Simulation summary

According to r2SCAN, InPd₂Ba₂ in Fdd2 has an interband part of Im ε(ω) at a photon energy of 0.5 eV of 36, an interband part of Im ε(ω) at a photon energy of 0.75 eV of 42, an interband part of Im ε(ω) at a photon energy of 1 eV of 31, an interband part of Im ε(ω) at a photon energy of 1.25 eV of 28, an interband part of Im ε(ω) at a photon energy of 1.5 eV of 23 and an interband part of Im ε(ω) at a photon energy of 2 eV of 11.

According to r2SCAN shifted to the HSE06 gap, ReSr₂NaN₄ in P2₁/m has a photon energy hν at the 1 per micron onset of direct absorption of 3.61 eV, a calculated offset of the absorption onset above the band gap of 0.43 eV, a photon energy hν at the 10 per micron onset of direct absorption of 4.05 eV, a linear absorption coefficient (direct transitions, 589 nm) of 0.00 per μm and an ideal PCE at 0.5 μm absorber thickness (direct transitions only) of 0.9 %.

At the r2SCAN level, Li2CoGeS4 in Pc shows an average QTAIM atomic volume of Li of 3.7 Å3, an average QTAIM atomic volume of Co of 13.1 Å3, an average QTAIM atomic volume of Ge of 13.0 Å3 and an average QTAIM atomic volume of S of 31.3 Å3.

At the r2SCAN level, Zn₄PdRh₃ in P4/mmm shows a free-carrier plasma frequency of 5.92 eV, a root-mean-square Fermi velocity of 6.97 ×10⁵ m/s, a ρ_0λ product of 10.3 ×10⁻¹⁶ Ω m², a minimum plasma frequency of 4.98 eV, a maximum plasma frequency of 6.34 eV and a ρλ product along the best axis of 8.79 ×10⁻¹⁶ Ω m².

According to r2SCAN, Ga₃NiHf₂ in Cm has a C46 of -5.4 GPa.

At the r2SCAN level, Al₃PtY₂ in P6₃/mmc shows a D(E_F) of 0.75 per eV per atom.

According to r2SCAN, Sn₂MgCa₃ in Ibam has a zz component of the Mg electric-field-gradient tensor in its principal axis system of 0.34 ×10²¹ V/m², an asymmetry parameter of the electric field gradient at Mg of 0.10, a magnitude of e²qQ/h at the Mg site of 1.62 MHz, a maximum magnesium nuclear quadrupole resonance (NQR) frequency of 0.486 MHz, a zz component of the Sn electric-field-gradient tensor in its principal axis system of 11.9 ×10²¹ V/m² and an asymmetry parameter of the electric field gradient at Sn of 0.85.

According to r2SCAN+rVV10, CdMgSe₂ in P-4m2 has an average QTAIM atomic volume of Mg of 6.8 Å3, an average QTAIM atomic volume of Cd of 22.0 Å3 and an average QTAIM atomic volume of Se of 39.9 Å3.